Crystal	Space group	Case	Functional	Remark	Isotropic ¹⁷⁷Hf hyperfine coupling a [MHz]	Axial ¹⁷⁷Hf hyperfine coupling b (A∥ = a + 2b) [MHz]
ferroelectric orthorhombic hafnium dioxide	-	C substitutional on O, charge +3, spin 1/2, on the O site with 4 Hf at a mean 2.18 Å, about C1 symmetry, nucleus: Hf with 6 O at 2.05 to 2.18 Å and 1 C at 2.35 Å, 2.35 Å from the atom with the most spin	r2SCAN on HSE06 geometries	the electron may be partly the host's own; the isotropic part lacks core polarization	1.29	3.82
monoclinic ordered Hf₀.₅Zr₀.₅O₂	Pc, monoclinic	La substitutional on Zr, polar orthorhombic phase, Hf and Zr in alternate (001) planes, charge +1, spin 1, about C1 symmetry, nucleus: Hf with 7 O at 2.02 to 2.27 Å, 7.73 Å from the atom with the most spin	PBEsol on HSE06 geometries	a lower, rearranged state exists; the defect's images may have set the spin's place; the isotropic part lacks core polarization	4.41	2.60
HfSiO4	I41/amd	P on Si's site, charge -2, spin 1/2, about C1 symmetry, nucleus: Hf with 8 O at 2.03 to 2.29 Å, 3.47 Å from the atom with the most spin	PBEsol on HSE06 geometries	this charge is never the stable one; the isotropic part lacks core polarization	-3.81	-0.33
diamond cubic Si	Fd-3m	interstitial Hf, charge +2, spin 1, about C3v symmetry, nucleus: Hf with 10 Si at 2.52 to 2.85 Å, part of the defect and with the most spin	r2SCAN on HSE06 geometries	hardly checked against measurements for such a metal; the ground state is unsure; the orbital term is left out, and may be large; the isotropic part lacks core polarization	9.90	-1.43